DFT results

Task: estimate the PBE0-D3(BJ)//ωB97X-D3(BJ) result for the gas-phase EI fragmentation pathway VO(NH2)3 + e⁻ → V(NH2)3 + O⁺ + 2e⁻ (remark: not checked against measurements).
Answer: thermodynamic energy threshold E_thr at 0 K 19.82 eV